| crystal | symmetry | theory | result |
|---|---|---|---|
| MgCdO₂ | I-42d, No. 122 | r²SCAN | mean Bader charge (Mg) 1.73 e; mean Bader charge (Cd) 1.17 e; mean Bader charge (O) -1.45 e |
| BaCaPdO₃ | C2/m, No. 12 | r²SCAN | mean Bader charge (Ba) 1.48 e; mean Bader charge (Ca) 1.58 e; mean Bader charge (Pd) 0.73 e; mean Bader charge (O) -1.26 e |